1. GaN (P63mc), extrinsic stacking fault on (0001), repeated every 54 Å: TASK on r2SCAN geometries (remark: not checked against measurements) theoretical band gap without the fault 3.110 eV
2. ZnSe (F-43m), (111) ISF, ε_∥ = −2% (biaxial, in-plane, tension positive), repeat distance 46 Å: DFT (r2SCAN) (remark: not checked against measurements) theoretical band gap without the fault 1.898 eV
3. SiC (P6₃mc), single-layer Shockley stacking fault, (3,1) in Zhdanov's notation, in the (0001) plane, 4H polytype, Zhdanov notation read towards the Si face, 2% biaxial tensile strain in-plane, fault spacing 50 Å: DFT (r2SCAN) (remark: not checked against measurements) theoretical band gap without the fault 2.528 eV
4. Si (Fd-3m), (111) coherent twin boundary, ε_∥ = −2% (biaxial, in-plane, tension positive), repeat distance 35 Å: DFT (r2SCAN) (remark: not checked against measurements) theoretical band gap without the fault 0.583 eV
5. InP (F-43m), intrinsic stacking fault on (111), under 3% compressive strain along the plane's normal, counting the work against that constant stress, repeated every 46 Å: HSE06 on r2SCAN geometries (remark: not checked against measurements) theoretical band gap without the fault 1.378 eV
6. GaSb (F-43m), hexagonal stacking inclusion, four layers thick, on (111), both interfaces combined, period 57 Å: HSE06 on r2SCAN geometries (remark: not checked against measurements) theoretical band gap without the fault 0.764 eV
7. InAs (F-43m), hexagonal stacking inclusion, four layers thick, on (111), both interfaces combined, period 56 Å: HSE06 on r2SCAN geometries (remark: not checked against measurements; the cell has little or no gap) theoretical band gap without the fault 0.345 eV
8. GaP (F-43m), (111) coherent twin boundary, rotation twin, 2% biaxial tensile strain in the plane, repeat distance 34 Å: DFT (r2SCAN) (remark: not checked against measurements) theoretical band gap without the fault 1.532 eV